Crystal, Symmetry, Case, experiment, Method, Remark, Result
SrPd3Li2, P6/mmm, -, -, PET-OMat-S (machine-learned potential), -, bulk modulus B_0 64 GPa
TaW6Mo, P4/mmm, -, -, HSE, -, E_f -0.06 eV atom⁻¹
tetragonal barium metatitanate, P4mm, +3.6% [100]/[001] shear strain, unstrained BaTiO3 (P4mm): band gap = 3.4 eV, HSE, -, calculated E_g 3.59 eV
Ge3P4, P-43m, -, -, revTPSS, -, calculated E_g 0.16 eV
Ba2PbTiO6, Fm-3m, -, -, WC, -, V/N 14.0 Å^3/atom
BaBiAsO6, P312, -, -, GGA-PBEsol, -, E_f -1.65 eV atom⁻¹
Ba2TaGeO6, P4/mmm, -, -, optB86b-vdW, doubtful: it includes the strain energy of another functional's geometry, E_f -2.84 eV atom⁻¹
NbCo2, P63/mmc, -1% uniaxial deformation along [0001], -, MACE-MPA-0 (machine-learned potential), -, strain energy per atom 0.667 meV/atom; uniaxial stress (tension positive) -1.677 GPa
MnFe8Pt2Pd, Amm2, +6.75% shear strain between [001] and [010], -, r²SCAN, not the ground state, mean nearest-neighbour (NN) spacing 2.556 Å; distance from iron to the closest atom in its first coordination shell 2.502 Å; maximum first-shell Fe–neighbour separation r_max 2.776 Å
In8PAs4Sb3, R3m, -, -, HSE, -, calculated E_g 0.00 eV
La2PbTiO6, R3, -, -, HSE06+BSE, doubtful, E_b^exc of the direct-exciton ground state 0.551 eV; energy of the first bright exciton 3.223 eV; strong-absorption onset (α = 10 μm⁻¹) 3.139 eV; reflectance at 589 nm 17.47 %; index of refraction n for 589 nm light 2.436
Ni3Au3Sn2, Pm, "+1.6% biaxial strain in the (001) plane, other dimensions held", -, vdW-DF-cx, -, D(E) averaged from about 0.2 eV below to about 0.2 eV above E_F 0.572 states/eV per atom
Zr6PdBi2, P-62m, -, -, r²SCAN-L, -, V/N 22.8 Å^3/atom
scheelite-type rubidium perrhenate, -, under biaxial strain of +2% in the (100) plane, "unstrained RbReO4 (H0_4, I41/a): a = 5.815, c = 13.193 Å, density = 4.99 g/cm³", r²SCAN, -, c 13.24 Å; calculated density 4.861 g/cm³; mean nearest-neighbour (NN) spacing 1.931 Å; distance from rubidium to the closest atom in its first coordination shell 2.935 Å; maximum first-shell Rb–neighbour separation r_max 3.003 Å
Sn5Se7, P-3m1, -, -, mBEEF, -, calculated E_g 0.00 eV
C2MgN2Se2, P21/c, -, -, HSE06+D3(BJ), -, reciprocal of the direction-averaged inverse hole effective mass 0.868 m0